DFT results

Calculations on Sc5As2Se in Pnma with r²SCAN yield a mass per unit volume of 4.80 g/cc, an energy above the convex hull of competing phases of 32 meV per atom, a cohesion energy of 4.82 eV per atom and a density of states at the Fermi energy of 0.65 per eV per atom. With HSE, we obtain for SrGeSe₂ in Pmc2₁ a computed bandgap energy of 1.17 eV. With r²SCAN+U, we obtain for Co₆Sr₁₂GeSi₁₁O₄₂ in P1 a maximum local magnetic moment of 2.51 μ_B, a J_s of 0.00 T and an energy gain of the FM state over the most stable alternative spin configuration of -3 meV per magnetic atom. Calculations on GaNb₆C₄ in Cmcm with r²SCAN yield a volume of 13.0 Å³/atom. Calculations on La₁₀Te₁₉ in P4₂/n with r²SCAN+rVV10 yield a K_0 of 56 GPa. Calculations on PtSm₂O₄ in Cmce with r²SCAN (remark: 4f levels left out) yield a computed bandgap energy of 1.07 eV. With r²SCAN, we obtain for Pd₂CaO₄ in I4₁/a a magnetization M of 0.20 μB per atom. Calculations on RbO₆ in C2/c with r²SCAN yield a formation energy from the elements of -0.43 eV per atom. With r²SCAN, we obtain for CdCu₂SiTeS₃ in Cm a K_0 of 71 GPa. Calculations on the (111) Ta₄CN surface in C2/m with the study of adsorption in BEEF-vdW (on RPBE's structures) yield a BEEF-vdW ensemble uncertainty in the O adsorption energy of 0.27 eV. With r²SCAN, we obtain for Ni₂SmP₂ in I4/mmm a volume of 14.4 Å³/atom. With r²SCAN, we obtain for AgCu2AsS4 in Pmn21 a formation energy from the elements of -0.24 eV per atom. With r²SCAN, we obtain for LaRb₃Sb₂O₆ in P3̄m1 a formation energy from the elements of -2.14 eV per atom. Calculations on LaAuO in P4/nmm with r²SCAN+rVV10 yield a mass per unit volume of 9.59 g/cc, an energy above the convex hull of competing phases of 6 meV per atom and a cohesion energy of 6.04 eV per atom. Calculations on Gd5Y3O12 in C2/c with r²SCAN yield a mass per unit volume of 6.69 g/cc, an energy above the convex hull of competing phases of 0 meV per atom and a cohesion energy of 7.11 eV per atom. With r²SCAN, we obtain for AuCu₄Th in F4̄3m a magnetization M of 0.00 μB per atom. With GGA-PBEsol, we obtain for Ni2TiSn in Fm-3m a magnetization M of 0.00 μB per atom. With HSE, we obtain for Al₃₁PdO₄₈ in R3 a computed bandgap energy of 2.28 eV. Calculations on Pb₃CuLa₅ in P6₃/mcm with r²SCAN yield a mass per unit volume of 7.89 g/cc, a cohesion energy of 4.21 eV per atom and a density of states at the Fermi energy of 0.67 per eV per atom. Calculations on HfTi₇C₁₆O₄₈ in P1̄ with r²SCANh yield a computed bandgap energy of 3.28 eV. With r²SCAN, we obtain for InCa₃O in Pm3̄m (remark: the magnetic order is undecided) a magnetization M of 0.06 μB per atom. Calculations on Ge₃Se₂S in Pnma with HSE06+D3 yield a computed bandgap energy of 1.53 eV. Calculations on InBe₁₅Si₁₆As₃₂ in I4̄ with r²SCANh yield a volume of 19.1 Å³/atom. With HSEsol, we obtain for In₃₁YTe₃₂S₁₆ in Cm a computed E_g (with SOC) of 1.68 eV, a mass per unit volume of 5.27 g/cc and an energy above the convex hull of competing phases of 64 meV per atom. With GGA-PBEsol, we obtain for the (0001) Ni₄CaB surface in P6/mmm (NM calculation) a surface formation energy of 1.97 J m⁻². With r²SCAN, we obtain for the (211) TcNb₃ surface in Fm3̄m a surface formation energy of 2.79 J m⁻². With r²SCAN+rVV10, we obtain for Sn₂BaP₂ in R3̄m a formation energy from the elements of -0.61 eV per atom. Calculations on the (110) surface of LiPd3 in Pm-3m with r²SCAN yield a surface formation energy of 1.52 J m⁻². With r²SCAN, we obtain for the (101) GaTa surface in P4/mmm a surface formation energy of 1.55 J m⁻². Calculations on the (100) surface of RbKCO3 in P21/c with r²SCAN yield a surface formation energy of 0.37 J m⁻². With r²SCAN, we obtain for Mg in dilute solid solution in Mo₂Nb₂C₃ in C2/m a magnesium heat of solution of 0.27 eV, an enthalpy of solution of Mg at saturation of 0.27 eV and a Mg impurity relaxation volume Ω_rel of -1.5 Å3. With r²SCAN, we obtain for the (511̄) Cu₅Pd₂ surface in C2/c a surface formation energy of 1.61 J m⁻².